Computed values

According to r²SCAN+D3(BJ), C14H10N4O4 in P-1 (at 2 GPa) has a calculated lowest direct band-gap energy E_dir of 2.760 eV.
According to hybrid DFT (HSE06), Sc2Y2GaAs5 in R-3m has a density of states N(E) averaged over approximately E_F ± 0.2 eV of 0.116 states/eV per atom.